Calculated properties

Crystal	Space group	System	Functional	Result
WYN<sub>3</sub>	P2<sub>1</sub>/m	-	SevenNet-l3i5 (machine-learned potential)	volume per atom 15 Å3/atom
FeCo2Sn	P4/mmm	+0.8% biaxial strain in the (001) plane	DFT (r2SCAN)	calculated band gap 0.0 eV
Y6FeBi2	P-62m	on the lattice of Y6FeSb2	DFT (r2SCAN)	magnetic moment 0.1 μ_B/atom
WAlSe4	Cmmm	-	BEEF-vdW	density of states within about 0.2 eV of the Fermi energy 0.727 states/eV per atom
In<sub>2</sub>YNaCl<sub>6</sub>	R3	-	DFT (PBEsol)	VRH shear modulus G 5.79 GPa; isotropic Young's modulus in the Voigt–Reuss–Hill (VRH) scheme 15.67 GPa; elastic stiffness c11 31.42 GPa; elastic stiffness c12 22.27 GPa; elastic stiffness c13 13.31 GPa
Mo<sub>2</sub>Ta<sub>2</sub>ZrC<sub>5</sub>	C2/m	+2% biaxial strain in the (100) plane	DFT (r2SCAN)	volume per atom 12 Å3/atom
MgSc2Rh	P4/mmm	-	DFT (r2SCAN)	volume per atom 20 Å3/atom
NaHCl<sub>2</sub>	Pnnm	+3% uniaxial strain along [010]	DFT (PBEsol)	volume per atom 21 Å3/atom
ZnCuHf	P-62m	-	DFT (r2SCAN)	lattice parameter a 6.809 Å; lattice parameter c 3.489 Å; D<sub>calc</sub> 10.93 g/cm3; average nearest-neighbor distance 2.571 Å
InAu<sub>2</sub>Fe	Pmmm	-	HSE03	magnetic moment 0.0 μ_B/atom
Na<sub>2</sub>CsPSe<sub>4</sub>	I-42m	-	hybrid DFT (HSE06)	calculated band gap 2.9 eV
CoTiSi	Pnma	+2% uniaxial strain along [100], other dimensions held	DFT (PBEsol)	density of states within about 0.4 eV of the Fermi energy 0.769 states/eV per atom; strain energy 4.265 meV/atom; uniaxial stress (+ tensile, − compressive) 5.761 GPa